DFT results

With DFT-PBE, we obtain for Mn2CuCoGe2 (P-6m2) (+0.8% uniaxial strain along [1-100]) an average Poisson strain of -0.255 %.
Calculations on ScBP2 (P-3m1) (-0.75% uniaxial strain along [0001]) with PBE+D3(BJ) yield an average Poisson strain of 0.153 %.
Calculations on Li2BaTa2O7 (I4/mmm) (-1.5% uniaxial strain along [110]) with DFT (r2SCAN) yield an average Poisson strain of 0.630 %.
Calculations on beta-dimolybdenum nitride (+2% uniaxial strain along [001]) with DFT (LDA) yield an average Poisson strain of -0.512 %.